crystal & space group & theory & remark & result \\
\hline
Nb$_3$Zn & Pm$\bar{3}$m & PET-OMat-S (machine-learned potential) & doubtful: the cell is unstable against strain in DFT & second-order elastic constant C$_{11}$ 78.49 GPa; second-order elastic constant C$_{12}$ 165.7 GPa; second-order elastic constant C$_{44}$ 55.16 GPa \\
K$_2$YbCl$_4$ & I4/mmm & PET-OMat-S (machine-learned potential) & - & second-order elastic constant C$_{11}$ 48.15 GPa; second-order elastic constant C$_{12}$ 5.71 GPa; second-order elastic constant C$_{13}$ 7.96 GPa; second-order elastic constant C$_{33}$ 28.70 GPa; second-order elastic constant C$_{44}$ 4.25 GPa \\
NaScW$_2$O$_8$ & I$\bar{4}$ & PBEsol & doubtful: the cell is unstable against strain in DFT & second-order elastic constant C$_{11}$ 167.2 GPa; second-order elastic constant C$_{12}$ 78.17 GPa; second-order elastic constant C$_{13}$ 59.15 GPa; second-order elastic constant C$_{33}$ 136.6 GPa; second-order elastic constant C$_{44}$ 19.18 GPa \\
Ag$_3$AuS$_2$ & R32 & PET-OMAD-S+D3(BJ) (machine-learned potential) & - & second-order elastic constant C$_{11}$ 94.11 GPa; second-order elastic constant C$_{12}$ 82.01 GPa; second-order elastic constant C$_{13}$ 41.63 GPa; second-order elastic constant C$_{33}$ 83.65 GPa; second-order elastic constant C$_{44}$ -2.47 GPa \\
Al$_5$NAs$_4$ & R3m & PET-OMAD-S (machine-learned potential) & - & second-order elastic constant C$_{11}$ 85.69 GPa; second-order elastic constant C$_{12}$ 95.29 GPa; second-order elastic constant C$_{13}$ 45.38 GPa; second-order elastic constant C$_{33}$ 168.9 GPa; second-order elastic constant C$_{44}$ 30.15 GPa \\
NaF$_3$ & R$\bar{3}$m & PBEsol & doubtful: the cell is unstable against strain in DFT & second-order elastic constant C$_{11}$ 29.93 GPa; second-order elastic constant C$_{12}$ 40.38 GPa; second-order elastic constant C$_{13}$ 18.31 GPa; second-order elastic constant C$_{33}$ 98.14 GPa; second-order elastic constant C$_{44}$ 15.49 GPa \\
LuTaO4 & I-4m2 & PBEsol & doubtful: the cell is unstable against strain in DFT & second-order elastic constant C$_{11}$ 358.3 GPa; second-order elastic constant C$_{12}$ 101.8 GPa; second-order elastic constant C$_{13}$ 127.8 GPa; second-order elastic constant C$_{33}$ 197.0 GPa; second-order elastic constant C$_{44}$ -7.02 GPa \\
YLuPBiO8 & I-4m2 & PBEsol & doubtful: the cell is unstable against strain in DFT & second-order elastic constant C$_{11}$ 205.2 GPa; second-order elastic constant C$_{12}$ 68.39 GPa; second-order elastic constant C$_{13}$ 92.71 GPa; second-order elastic constant C$_{33}$ 291.2 GPa; second-order elastic constant C$_{44}$ -8.32 GPa \\